Simulation summary

compound  system  method  remark  segregation energy at the most stable site, relative to a substitutional site in bulk Au (negative = favorable segregation) [eV]
S at the Σ5 (210)[001] symmetric tilt grain boundary in fcc Au  one solute atom per 0.76 nm²  DFT-PBEsol  the same calculation in r2SCAN missed its lab check  -0.76